Computed values

Task: estimate the RPBE//rev-vdW-DF2 result for the dissociation of adsorbed NH3 into adsorbed NH2 and H on NH-precovered Ru(0001) (9.8 NH per nm²) (supercell area of 1.02 nm²) (remark: the layer rearranges into a higher form than its reference, and a lower one may exist).
Answer: reverse activation barrier from the separately adsorbed products 0.79 eV, energy of the transition state relative to the gas-phase reactant 1.62 eV and energy of the transition state less that on the clean surface, both relative to the gas 0.90 eV

Task: estimate the r2SCAN+rVV10//rev-vdW-DF2 result for HF* → F* + H* on F-precovered Mo(110) (10.7 F atoms/nm²) (supercell area of 1.12 nm²) (remark: the same calculation in rev-vdW-DF2 missed its lab check on clean surfaces' barriers; the layer rearranges into a higher form than its reference, and a lower one may exist; the layer has a lower arrangement that the search missed).
Answer: reverse activation barrier from the separately adsorbed products 1.72 eV